Computed values

According to LAK on r²SCAN geometries, a Ga atom (neighbours O at 1.84, 1.86, 2.08 and 2.18 Å; H at 1.54 Å; nearest metal Ga at 3.08 Å; 1.54 Å from the defect) at an O vacancy with two H 3.5 and 4.1 Å away (charge 0; as two H on metals; the missing O was bonded to 1 In and 2 Ga; the metals nearest to the vacant site are Ga at 2.0 Å, In at 2.0 Å, Ga at 2.3 Å, In at 3.0 Å and In at 3.5 Å) in amorphous In-Ga oxide (In:Ga = 1:2) (remark: such values missed their lab check; a learned potential made the glass) has a ⁷¹Ga quadrupole coupling C_Q (eQV_zz/h) of 30.1 MHz and an asymmetry ηQ of the quadrupole coupling tensor of 0.22.

According to r²SCAN+rVV10, the reaction Si-O + HCl → Si-Cl + H-O of one molecule with one Si-O bond in amorphous-phase Si4O5N2 (in the reaction product, for a 1.62 Å bond chosen as representative, where the Si under attack was bound to 3 O and 1 N and the departing O to 2 Si at 124° to the bond) (remark: a learned potential made the glass; the attacked bond doesn't fully break) has a net Bader charge of the silicon atom under attack of 3.17 e, a Bader effective charge of the departing O atom of -1.50 e, a QTAIM charge of the molecule's Cl atom of -0.74 e and a Bader charge of the transferred hydrogen of 0.66 e.

According to LAK on r²SCAN geometries, an O atom (bonded to 2 In and 1 Ga at 1.82 to 2.25 Å) in amorphous indium-gallium oxide (2:1 In:Ga) (melt-quench model no. 6, without defects) (remark: such values missed their lab check; a learned potential made the glass) has a C_Q(¹⁷O) of 5.03 MHz.

At the r²SCAN+rVV10 level, a single tungsten adatom on Cu(111) whose surface layer is a quarter Si (remark: not checked against measurements; functionals disagree on its spin; the added element's arrangement is assumed) shows a lowest-barrier direction's hop activation energy of 0.681 eV and an energy barrier for the exchange mechanism with a surface atom of 0.543 eV.

At the rev-vdW-DF2//r²SCAN+rVV10 level, the reaction NH3(g) → NH2* + H* (dissociative adsorption) at the two atoms of one dimer (bare Ge and bare Ge) on Ge(001)-(2×1) with all other surface sites capped by Cl (surface cell area 2.56 nm²) (remark: not checked against measurements) shows a precursor-state adsorption energy before reaction (negative = bound) of -1.70 eV and an E_rxn (product vs. separated reactants) of -0.85 eV.

According to HSE, the complex formed by a scandium atom occupying a hafnium lattice site and an yttrium atom occupying a zirconium lattice site in HfZrO4 (Pc) (atomically ordered alloy, global-minimum geometry for each charge state q) (remark: the pair may not be bound; not checked against measurements) has a ΔV_rel (q = -2, EF = EV) of 7.9 Å³, a defect relaxation volume in charge state -2 at EF = E_CBM of 4.4 Å³, a slope of defect formation energy vs. (001) biaxial tensile strain, charge state -2, Fermi level at VBM of -125 meV/% and a slope of defect formation energy vs. tensile strain, uniaxial stress along [100], charge -2, Fermi level at the valence band edge of 13 meV/%.

At the r²SCAN+rVV10 level, a gain peak (mostly the O-H stretch of weakly hydrogen-bonded OH bonded to Ga and In) in the infrared difference spectrum (after less before, reacting groups only, field normal to the surface, 20 cm-1 line width) of the step O-SiH2(NEt2)* + H2O → O-SiH2(OH)* + HNEt2 (earlier: SiH2(NEt2)2 binds at O-H and loses NEt2 as HNEt2) on amorphous InGaZnO4 with 6.9 OH per nm² (1.2 nm² cell) (remark: not checked against measurements; one small patch, and a learned potential made the glass; the product may have lower forms) shows an IR intensity gained per cell (single-line equivalent at equal height) of 35 km/mol.

At the LAK ΔSCF on r²SCAN geometries level, an O atom (neighbours Zn at 1.88 Å (which has 4 O), Zn at 1.98 Å (2 O), Zn at 2.01 Å (4 O), Zn at 2.12 Å (4 O); 3.12 Å from the defect) at an O vacancy with one H 2.6 Å away (charge -1; as H on metal; the missing O was bonded to 4 Zn; the metals nearest to the vacant site are Zn at 1.5 Å, Zn at 1.6 Å, Zn at 1.8 Å, Zn at 2.1 Å and Zn at 3.5 Å) in amorphous Ga-Zn oxide (Ga:Zn = 1:2) (remark: not checked against measurements; a learned potential made the glass; metals trap two of the electrons, and in HSE06 such forms are almost never as stable as charge +1; without the cell's charged background, about 0.2 eV higher per unit of positive charge) shows an O 1s XPS binding energy shift vs. the mean over O atoms in the defect-free film of 0.11 eV.

According to HSE06 ΔSCF on r²SCAN+rVV10 geometries, a Pt atom (in a molecule with no bond to the surface; bonded to 8 C) of intact adsorbed Pt(MeCp)Me3 on Al2O3 (amorphous, 7.2 surface OH per nm²) (θ = 0.90 nm⁻²) (remark: not checked against measurements; one small patch, and a learned potential made the glass; the surface is metastable, as it has a lower form; less sure for a transition metal in a compound) has a core-level Pt 4f7/2 binding-energy shift (relative to Pt bonded to 8 C in gaseous Pt(MeCp)Me3) of -0.61 eV.

At the ωB97M-V/SMD//B3LYP-D4 level, the reaction in which H2SO5 in water oxidizes the silicon–germanium bond of the SiGe model cluster SiH(OH)2-GeH3 (stepwise oxidation mechanism, with 3 additional explicit waters, etchant as a preformed complex at 1 M) (remark: this method missed its lab check) shows an E_elec(PC) rel. to isolated reactants of -534.8 kJ/mol.

At the HSE06 on r²SCAN geometries level, a Ga atom (bonded to 4 O; 4.00 Å from the defect) at interstitial H (charge -1; as H on metal; nearest metals Zn at 1.6 Å, Ga at 1.9 Å, Ga at 2.9 Å, Ga at 2.9 Å and Ga at 3.0 Å) in amorphous gallium-zinc oxide (2:1 Ga:Zn) (remark: such values missed their lab check; a learned potential made the glass; usually not the lowest form at this charge) shows a ⁷¹Ga quadrupole coupling C_Q (eQV_zz/h) of 21.2 MHz.

According to r²SCAN, an In atom (bonded to 6 O; 3.97 Å from the defect) at interstitial H (charge +1; as a hydroxyl; nearest metals In at 2.6 Å, In at 2.7 Å, In at 2.7 Å, In at 3.0 Å and In at 3.1 Å) in a-InGaZnO (In:Ga:Zn = 4:1:1) (remark: such values missed their lab check, which had only other elements; a learned potential made the glass) has an indium-115 quadrupolar coupling C_Q of 229 MHz and an asymmetry ηQ of the quadrupole coupling tensor of 0.41.

At the PBEsol + non-self-consistent spin-orbit coupling on rescaled r²SCAN geometries level, a freestanding 1.08-nm-thick (0001)-oriented thin film of Os (P63/mmc) (thickness: 5 atomic layers, adsorbate: F (ordered, top side only), coverage: 7.7 atoms/nm²) shows a N(EF) per atom of the conductor of 0.920 states/(eV atom).

According to PBE0-D3(BJ)/SMD//B3LYP-D4 with no outer waters, the aqueous conversion of [Cd(H3SiO4)(OH)(H2O)4] (distorted octahedral, singlet, ligand bound by 1 O, protonated at O ×3) to [Cd(H3SiO4)(OH)(H2O)3] (trigonal bipyramidal, singlet, ligand bound by 1 O, protonated at O ×3) (balanced by liquid water; ligand, in any protonation state: silicate) (remark: not checked against measurements) has a standard Gibbs energy change at 25 °C of -5.2 kJ/mol.

At the r²SCAN ΔSCF on r²SCAN+rVV10 geometries level, a surface Ti atom (bonded to 5 O, and to O of the adsorbate; 1.6 Å below the adsorbate-free surface's top heavy atom; Ti-O 1.69 to 2.60 Å, Ti-adsorbate O 2.02 Å) beside the adsorbed product of the step OH* + MeSO3H → O3SMe* + H2O on surface-hydroxylated anatase TiO2(001) (4.7 OH_t/nm²) (θ = 0.78 nm⁻²) (remark: its lab check passed, but had no case like this; the real surface's full reconstruction is left out; the product may have lower forms; less sure for a transition metal in a compound) shows a Ti 2p3/2 relative binding energy (substrate line set to zero) of -0.32 eV, a Ti 2p3/2 CLS in the initial-state approximation, relative to the substrate peak of -0.63 eV and a final-state contribution to the Ti 2p3/2 core-level shift relative to the substrate peak of 0.31 eV.

According to ωB97M-V//r²SCAN+rVV10, the reaction Zn(hfac)* + F* + Hhfac(g) → Zn(hfac)2* + HF(g) at a top Zn atom (originally bonded to 5 F) on (101) surface of ZnF2 (surface unit cell of 1.32 nm²) (remark: not checked against measurements; a state may be metastable) has a reaction energy for uptake of the ligand of -0.37 eV.

According to PW6B95-D3(BJ)//ωB97X-D3(BJ), ScCl3 + GeH3 → ScCl2 + GeH3Cl (abstraction, gas phase) (remark: the same calculation in ωB97M-V missed its lab check on activation energies; the saddle lies below the separated products) has a doublet TS enthalpy relative to isolated reactants (T = 298 K) of 1.4 kJ/mol.

At the HISS level, the complex formed by a magnesium atom occupying a zinc lattice site and an oxygen vacancy in wurtzite ZnO (P63mc) (μ_tot(q = +1) = 1 μB, μ_tot(q = 0) = 0 μB) (remark: one charge is never the lowest (negative U); the pair isn't bound at some charges; such values missed their lab check) shows a PL FWHM (0 K, hole capture, initial charge 0) of 0.44 eV.

According to HSE06 (partly with r²SCAN force constants) + T-matrix, the O vacancy in monoclinic ZrO2 (P21/c) (O_3c site, charge state q = +2) (remark: not checked against measurements; the defect's scattering is probably a little low; a charged defect's resonance can depend on the cell's size; the host's anharmonic force constants fit less well than usual; a lower structure may have been missed; this charge state may not be the stable one) has a first (lowest) phonon-scattering resonance frequency, from phase shifts, whether sharp or broad of 6.7 THz.

According to r²SCAN, Al on Hf's site next to interstitial Cu in monoclinic HfO2 (P21/c) (in its lowest form at each charge) (remark: not checked against measurements) has a ΔV_rel (q = +1, EF = EV) of 0.7 Å³ and a defect relaxation volume in charge state +1 at EF = E_CBM of 1.6 Å³.

At the r²SCAN+rVV10 level, the reaction ZrI2* + F* + HI(g) → ZrI3* + HF(g) at a top Zr atom (originally bonded to 6 F) on β-ZrF4 (-111) facet (surface unit cell of 1.80 nm²) (remark: not checked against measurements) shows a reaction energy for uptake of the ligand of 0.61 eV.

According to rev-vdW-DF2, the surface step Al(N(CH3)2)* + H* → Al* + HN(CH3)2* on the Al-terminated NiAl(100) surface (remark: this method missed its lab check; the saddle is only one stage's, and another may be higher; DFT didn't follow the whole path) has an Ea relative to separately adsorbed reactants of 1.42 eV.

At the RPBE//rev-vdW-DF2 level, the reaction HfH(NH2)Cl2* → HfHCl2* + NH2* on Hf/N-terminated HfN(100) (remark: this method puts whole depositions too far uphill) shows a reaction energy E_rxn, non-interacting separate adsorbates of 1.19 eV.

According to rev-vdW-DF2, the reaction Ru(dmbd)* → Ru(CH3C(CH)C(CH2)CH3)* + H* on Al/Ru-terminated RuAl(110) (dmbd: 2,3-dimethylbutadiene) (remark: this method missed its lab check; the barrier may be too low, as DFT didn't follow the whole path) has an energy barrier for the surface reaction from the adsorbed initial state of 0.74 eV.